First-principles data

1. Ta4W5 in P-3m1: PBEsol (remark: without LO-TO splitting) top zone-centre optical mode 200 cm⁻¹
2. Ge4VW in No. 123: SevenNet-l3i5 (machine-learned potential) (remark: without LO-TO splitting) top zone-centre optical mode 331 cm⁻¹
3. Hf2InPt2Sb in No. 122: PBEsol (remark: without LO-TO splitting) top zone-centre optical mode 191 cm⁻¹
4. MnFe2Ni2 in P4/mmm: MEAM (force field) (remark: doubtful: it relaxed to a cell whose proportions differ from the given one's by over 8%; without LO-TO splitting) top zone-centre optical mode 266 cm⁻¹
5. AsO6PbV in No. 149: PBEsol (remark: without LO-TO splitting) top zone-centre optical mode 703 cm⁻¹
6. Bi2F12Zn in No. 2: rVV10 (remark: without LO-TO splitting) top zone-centre optical mode 545 cm⁻¹
7. Hf2PdCu2 in P4/mbm: PBEsol (remark: without LO-TO splitting) top zone-centre optical mode 273 cm⁻¹
8. Co2NiY3 in No. 123: PBEsol (remark: without LO-TO splitting) top zone-centre optical mode 201 cm⁻¹
9. GaRhTiV in No. 216: MACE-MPA-0 (machine-learned potential) (remark: without LO-TO splitting) top zone-centre optical mode 247 cm⁻¹
10. Cu5Sc4Zr in No. 123: MACE-MPA-0 (machine-learned potential) (remark: without LO-TO splitting) top zone-centre optical mode 162 cm⁻¹
11. Hf3S4Te2 in No. 12: rVV10 (remark: without LO-TO splitting) top zone-centre optical mode 312 cm⁻¹
12. SrMoF6 in I4/m: SevenNet-0 (machine-learned potential) (remark: without LO-TO splitting) top zone-centre optical mode 601 cm⁻¹
13. C3Nb2Ti2 in No. 12: PET-OMat-S (machine-learned potential) (remark: without LO-TO splitting) top zone-centre optical mode 666 cm⁻¹
14. KAgF6 in R-3m: SevenNet-l3i5+D3(BJ) (machine-learned potential) (remark: without LO-TO splitting) top zone-centre optical mode 562 cm⁻¹
15. At3La in No. 63: LDA (remark: without LO-TO splitting) top zone-centre optical mode 139 cm⁻¹
16. NaYTl2Cl6 in R-3: PET-OMat-S (machine-learned potential) (remark: without LO-TO splitting) top zone-centre optical mode 261 cm⁻¹